compound	space group	system	functional	remark	result
reaction SiCl4* → SiCl3* + Cl* on Si-terminated IrSi(011) (axes b < a < c) precovered with 2.5 CH2CHCH2 per nm²	-	1.57 nm² of surface per periodic cell	rev-vdW-DF2	the barrier may be too high, as the path starts above the reactants' lowest state	Si-Cl distance in the transition state (breaking bond) 2.14 Å; magnitude of the transition state's imaginary frequency (rigid slab) 109 cm-1; net Bader charge on the adsorbate in the transition state -0.34 e; zero-point correction to the forward barrier -0.03 eV
Si-Si scission by F⁻(aq) (Si model cluster: SiH(SiH3)2-SiH3)	-	microsolvated by 3 extra waters, 1 mol/L etchant, associative route	ωB97M-V/SMD//B3LYP-D4	this method missed its lab check; no saddle was found, so a constrained structure stands in for it	electronic energy of the first transition state relative to the separated reactants (Si-F forms) -5.7 kJ/mol; electronic energy of the second transition state relative to the separated reactants (Si-Si breaks) 46.4 kJ/mol
[1-10]-axis Σ11 (332) symmetric tilt CSL boundary with manganese solute atoms in body-centred cubic molybdenum	-	replacing Mo, 1.07 solute atoms per nm²	PBEsol + Landauer transport	the same calculation in r2SCAN missed its lab check on pure metals' clean boundaries; what a magnetic solute adds depends strongly on the functional; the functionals differ on the solute's moment; may not be converged; its magnetic state is unsure	specific resistance added to the clean boundary's -0.028 fΩ m²; specific resistance 0.858 fΩ m²; mean electron reflection probability 51.7 %; Landauer conductance per area 0.6025 ×10¹⁵ S/m²
α-AlF3(01-12) at its fivefold-coordinated site	-	ligand transfer F* + Si(CH3)3(NMe2) → NMe2* + SiF(CH3)3, which hands NMe2 to a top Al atom (originally bonded to 5 F), simulation cell with a 1.92 nm² cross-section parallel to the surface	r2SCAN+rVV10	this method missed its lab check on barriers; the product has a lower form	overall barrier (largest rise from any state to a later one, desorption included) 2.60 eV
Mg3CdTe4	P-43m	C_Mg center, ordered alloy, elemental reference states for all atomic chemical potentials	r2SCAN+rVV10 with HSE06 band edges	not checked against measurements	formation energy with Fermi level in mid gap 7.10 eV; most stable charge with Fermi level in mid gap 0.00 e
the reaction Al(N(CH3)2)2(EtCp)* → Al(N(CH3)2)(EtCp)* + N(CH3)2* on Al-terminated Ni2Al3(10-11)	-	-	harmonic transition-state theory on rev-vdW-DF2	this method missed its lab check on barriers; an adsorbate's ring lies on the surface, and has nearly left its metal; the barrier may be far too high, as the path may not begin at the reactant's lowest pose	log10 of the forward rate constant in s⁻¹ (200 °C) 5.0; log10 of the forward rate constant in s⁻¹ (300 °C) 6.5; log10 of the forward rate constant in s⁻¹ (400 °C) 7.6
single Nb adatom on the Fe(100) surface	-	-	r2SCAN+rVV10	this method missed its lab check on metal adatoms; functionals disagree on its spin	adsorption energy from the free atom (negative if bound) -5.387 eV
hydroxylated β-Ga2O3(010), with 5.8 terminal OH and 5.8 bridging OH per nm²	-	reaction O-Ga(NMe2)2* + H2O → O-Ga(NMe2)(OH)* + HNMe2 (co-reactant's ligand exchange; following O-H* + Ga(NMe2)3 → O-Ga(NMe2)2* + HNMe2; the grafted Ga is bonded to one O and one OH of the surface), 1.37 nm² cell	rev-vdW-DF2//r2SCAN+rVV10	r2SCAN+rVV10 missed its lab check on barriers; a higher saddle may lie on the way; the saddle covers only a later part of the step; the saddle covers only part of the step	reverse barrier (from the adsorbed products) 0.50 eV
near-interface V_W in a-HfO2/1L WSe2	-	3.2 Å deep in single-layer WSe2 (interface 1), Se-coordinated site, CN = 6	HISS	one site in one model; a metastable level in HSE06; the carrier is trapped on other atoms nearby; not converged with the cell's size; a broken-symmetry spin state; the same calculation in HSE06 missed its lab check	transition level above valence band of monolayer WSe2 (-3/-4) 0.93 eV
an In vacancy near the interface of Al2O3 on In-terminated InP(001)	-	0.2 Å into the InP from interface 1, the upper cation-terminated (001) face of InP against Al2O3, at a site bonded to 3 O + 2 P	TASK	one site in one model; the defect moves or rebonds away from this site; includes a wider rearrangement of the stack; the same calculation in HSE06 missed its lab check	transition level above valence band of InP (+3/+1) 0.67 eV
interstitial H near the interface of SiO2 on Si(001) (model 2)	-	1.2 Å into the Si from interface 1, bonded to 2 Si at charge +1, bonded to 1 O at charge -1, Fermi level at the VBM of Si, against H2 molecules	r2SCAN meta-GGA	one site in one model; not checked against measurements	formation energy (charge +1) 0.46 eV; formation energy (charge 0) 0.75 eV
uncovered (111) face of iridium	-	Si atom (in C4H12N2Si; bonded to 2 N, and to 2 Ir of the surface) of reacted SiH2(NMe2)2 (split into C4H12N2Si (on Ir) and 2 × H (on Ir)), 0.98 nm⁻² coverage	PBEsol ΔSCF on r2SCAN+rVV10 geometries	not checked against measurements; other products may be lower	core-level Si 2p3/2 binding-energy shift (relative to Si bonded to 2 H and 2 N in gaseous SiH2(NMe2)2, after adding the adsorbate-free surface's work function) -0.63 eV